{"compound": "missing O atom near the interface of amorphous HfO2 with amorphous InGa3Zn2O8", "system": "distance to interface 2 = 2.0 Å, in a-HfO2, Hf coordination number 3", "method": "TASK", "remark": "one site in one model; one charge is only metastable; not converged with the cell's size; a lower structure may be missing; the same calculation in HSE06 missed its lab check", "+2/+1 CTL referenced to the VBM of amorphous InGa3Zn2O8 [eV]": 3.37}
{"compound": "single adsorbed molybdenum atom on (111)-oriented iridium strained 3% in biaxial tension", "method": "transition-state theory on RPBE with r2SCAN+rVV10's prefactor", "remark": "not checked against measurements", "jump rate per path along the easiest diffusion direction at 25 °C [s⁻¹]": 220, "jump rate per path along the easiest diffusion direction at 100 °C [s⁻¹]": 25000, "jump rate per path along the easiest diffusion direction at 250 °C [s⁻¹]": 5.4e+06, "jump rate per path along the easiest diffusion direction at 400 °C [s⁻¹]": 1.1e+08}
{"compound": "SiO2 on Si(001)", "system": "Si dangling bond (backed by three Si, a model of the Pb1 centre) near the interface, 0.6 Å into the Si from interface 2, total charge 0, reaction: Si-H + HCl → Si-Cl + H2", "method": "r2SCAN+rVV10 + transition-state theory with a kT/h prefactor", "remark": "one path at one site in one model; not checked against measurements", "log10 of the forward rate constant (s⁻¹) from the ZPE-corrected barrier at 125 °C": 0.8, "log10 of the forward rate constant (s⁻¹) from the ZPE-corrected barrier at 400 °C": 6.0, "base-10 logarithm of the reverse rate constant (s⁻¹) including zero-point energy at 125 °C": -8.0, "base-10 logarithm of the reverse rate constant (s⁻¹) including zero-point energy at 400 °C": 0.8}
{"compound": "splitting of chemisorbed SiHI into adsorbed SiI and a hydrogen adatom on Si-terminated WSi2(112) with the tetragonal structure", "method": "rev-vdW-DF2", "remark": "this method missed its lab check; the barrier may be too low, as DFT didn't follow the whole path", "forward activation barrier from the adsorbed reactant [eV]": 0.56}
{"compound": "an adlayer of OH on Mo(110)", "system": "1.12 nm² cell", "method": "RPBE//rev-vdW-DF2", "mean formation energy per adsorbate at 0.9 per nm², against H2O(g) and H2(g) [eV]": -0.88, "mean formation energy per adsorbate at 2.7 per nm², against H2O(g) and H2(g) [eV]": -0.89, "mean formation energy per adsorbate at 5.3 per nm², against H2O(g) and H2(g) [eV]": -0.83, "mean formation energy per adsorbate at 8.0 per nm², against H2O(g) and H2(g) [eV]": -0.83, "mean formation energy per adsorbate at 10.7 per nm², against H2O(g) and H2(g) [eV]": -0.81, "mean formation energy per adsorbate at 14.3 per nm², against H2O(g) and H2(g) [eV]": -0.66}
{"compound": "(010) 180° DW in polar Pca21-phase HfO2", "system": "with the tetragonal pattern reversed and the polar layers in register, which is locally Pbca", "method": "DFT (PBEsol)", "remark": "not checked against measurements", "difference in polarization between the two sides of the wall, O staying in its cation tetrahedron [μC/cm2]": 108.7}
{"compound": "wurtzite-structure Al0.75Sc0.25N containing 8.33 at.% calcium and 8.33 at.% zirconium relative to total cations", "system": "stress-free, Al28Sc12Zr4Ca4N48 SQS supercell, one configuration, monodomain", "method": "r2SCAN meta-GGA", "remark": "not checked against measurements", "elastic modulus C11 [GPa]": 272, "elastic modulus C12 [GPa]": 143, "elastic modulus C13 [GPa]": 126, "elastic modulus C33 [GPa]": 192, "elastic modulus C44 [GPa]": 92}
{"compound": "reaction Ru(dmpd)2(g) + 28 N2O(g) → Ru(s) + 14 CO2(g) + 11 H2(g) + 28 N2(g)", "system": "dmpd: 2,4-dimethylpentadienyl", "method": "CCSD(T) with measured sublimation enthalpies", "enthalpy change of the reaction at 298 K [eV]": -83.25}